DFT results

When TaVC₂ in P6̄ is calculated with MACE-MPA-0 (machine-learned potential), the formation enthalpy is -0.08 eV/atom.
We ran PET-OMAD-S (machine-learned potential) on ordered Mg₀.₅Zn₀.₅Li₃ in P4/mmm and found that its formation enthalpy is -0.05 eV/atom.